Simulation summary

formula; system; functional; remark; result
methylated a-SiO2 (SiOCH model) with 2.8 Si-CH3 and 1.4 OH per nm²; reaction O-H* + Ru(EtCp)(NC4H4) → O-Ru(EtCp)* + pyrrole (Ru(EtCp)(NC4H4) = (ethylcyclopentadienyl)(pyrrolyl)ruthenium), slab cell with a surface area of 1.45 nm²; HSE06-D3(BJ)//r2SCAN+rVV10; "r2SCAN+rVV10 missed its lab check on barriers; one patch of a glass that a learned potential made; the slab may have a lower form"; "transition-state energy relative to the adsorbed state 1.41 eV; saddle-point energy relative to the isolated reactants 0.21 eV"
SiF3⁻ formation from gaseous SiF3(NH3) by electron-induced dipolar dissociation with loss of NH3⁺; -; B2GP-PLYP-D3(BJ)//ωB97X-D3(BJ); not checked against measurements; thermochemical reaction threshold ΔE(0 K) 8.14 eV
amorphous InGaZnO_x (In/Ga/Zn molar ratio 2/1/1); O atom (bonded to 2 In and 1 Ga at 1.87 to 2.23 Å), defect-free, melt-quenched sample 1; r2SCAN with semicore states; "such values missed their lab check; a learned potential made the glass"; C_Q(¹⁷O) 4.20 MHz
Zn_Si substitution at the Σ11 (113)[1-10] STGB in CaF2-type CoSi2; solute concentration per unit boundary area: 1.07 nm⁻²; PBEsol + Landauer transport; "the same calculation in r2SCAN missed its lab check on pure metals' clean boundaries; may not be converged"; "ΔγGB (specific resistance change from the clean GB) -0.38 fΩ m²; ASR (area-specific resistance) 1.49 fΩ m²; mean probability of electron backscattering at the interface 54.8 %; conductance per area from the Landauer formula 0.3667 ×10¹⁵ S/m²"
Cl-passivated Ge(110); reaction H(g) + Cl* → HCl(g) (abstraction by a radical) at a surface Ge atom, lateral cell area of 1.36 nm²; r2SCAN+rVV10; "not checked against measurements; includes the strain of a crowded layer"; "E_ads of the unreacted molecule (negative = bound) -0.11 eV; reaction energy from separated reactants to separated products -1.42 eV; E_rxn with the gaseous product still adsorbed, relative to the separated reactants -1.73 eV; desorption energy of the volatile product 0.31 eV"
layered hexagonal (held flat) Al0.75Sc0.25N with Y on 16.7% of the cation sites; clamped to the wurtzite phase's (0001) plane at +1% biaxial strain, one quasi-random Al28Sc12Y8N48 cell; r2SCAN+rVV10; not checked against measurements; "cell length a 3.385 Å; unit-cell edge c 4.602 Å"
amorphous Si3N4 surface with 4.3 NH2 nm⁻² and 4.3 NH nm⁻²; "reaction [C5H7O2]* + Ru(chd)(CO)3 → [C5H7O2]Ru(chd)(CO)2* + CO (Ru(chd)(CO)3 = tricarbonyl(1,3-cyclohexadiene)ruthenium) at a full inhibitor layer of acetylacetone (enol) (bound by Hacac + NH2* → C5H7O2* + NH3; 3.4 per nm²), 1.16 nm² slab cell, gas phase at 10 Pa"; transition-state theory on ωB97M-V//r2SCAN+rVV10; "not checked against measurements; its edge-sharing tetrahedra may be unusually reactive; no saddle was found; one patch of a glass that a learned potential made; the products lie above the transition state; the slab has a lower form; with estimated vibrations"; log10 of the reaction probability at 250 °C -10.0
bare Ru(0001); "reaction PhSH → SPh* + H* (by S-H scission; PhSH = benzenethiol), 1.01 nm² cell"; rev-vdW-DF2//r2SCAN+rVV10; "r2SCAN+rVV10 missed its lab check on barriers; the saddle may be that of another motion"; "transition-state energy relative to the adsorbed state 0.16 eV; saddle-point energy relative to the isolated reactants -3.00 eV"
Ba-doped SrTiO3 perovskite (1 Ba replacing Sr per 4 f.u.); film with +2% biaxial strain in the (110) plane, Pm symmetry, pseudocubic frame with a ≤ b; r2SCAN+rVV10; "not checked against measurements; for one orientation of the dopants; omits the quantum motion that keeps real SrTiO3 non-polar; includes local shifts around the defects"; "average polar displacement of Ti along a 0.078 Å; polar displacement parallel to b averaged over titanium sites 0.078 Å; average polar shift of Ti in the c direction 0.127 Å"
amorphous Al2O3 with 7.2 OH per nm²; "HfCl4 adsorbed on a full inhibitor layer of ethanol (bound by EtOH + OH* → C2H5O* + H2O; 5.4 per nm²), 1.11 nm² cell, gas at 10 Pa"; transition-state theory on optB88-vdW//r2SCAN+rVV10; "not checked against measurements; one patch of a glass that a learned potential made; the slab has a lower form; with estimated vibrations"; log10 of the fractional coverage of physisorbed or chemisorbed intact molecules in equilibrium with the gas at 250 °C, not counting reactions -4.4
splitting of chemisorbed CCCC(C)O into adsorbed CCCCC and an oxygen adatom on Al-terminated θ-CuAl2(001); -; r2SCAN+rVV10//rev-vdW-DF2; "the same calculation in rev-vdW-DF2 missed its lab check; the surface itself rearranges"; activation energy from the adsorbed reactant 0.76 eV
the gas-phase dissociation MoCl5(NCO)⁻ → MoCl4(NCO) + Cl⁻; -; ωB97M-V//ωB97X-D3(BJ); "not checked against measurements; far from the other functionals"; dissociation energy D_0 2.53 eV